Calculated properties

Within r²SCAN, MgPtSn (P63mc) is found to have a formation energy from the elements of -0.6 eV atom⁻¹.

Y4Ni2C5 (Pmm2) was studied in r²SCAN, where its formation energy from the elements equals -0.5 eV atom⁻¹.

BiCsP2Se6 (#7) was studied in r²SCAN, where its formation energy from the elements equals -0.5 eV atom⁻¹.

Na2AlGe (P4/nmm) was studied in r²SCAN, where its formation energy from the elements equals -0.2 eV atom⁻¹.

Measurements on KBO2 (R-3c) find a formation enthalpy of -2.543 eV/atom (298.15 K). KBO2 (#167) was studied in r²SCAN, where its formation energy from the elements equals -2.5 eV atom⁻¹.

NbTa2S6 (#162) was studied in optB86b-vdW, where its formation energy from the elements equals -1.1 eV atom⁻¹.

ordered AcHgIn0.5Ga2.5 (#115) was studied in r²SCAN, where its formation energy from the elements equals -0.5 eV atom⁻¹.

Within r²SCAN, Ta2CaN4 (#62) is found to have a formation energy from the elements of -1.4 eV atom⁻¹.

Ti6C3O4 (#12) was studied in r2SCAN+rVV10, where its formation energy from the elements equals -2.2 eV atom⁻¹.

Within r²SCAN, RbLi2Sb (Pmmn) is found to have a formation energy from the elements of -0.7 eV atom⁻¹.

Within rev-vdW-DF2, SrIF (#129) is found to have a formation energy from the elements of -3.0 eV atom⁻¹.

Within r2SCAN+rVV10, CuBiK2Cl6 (#146) is found to have a formation energy from the elements of -1.5 eV atom⁻¹.